Simulation summary

At the rev-vdW-DF2 level, Tl2CaS2 (R-3m) shows a formation energy of -1.13 eV per atom.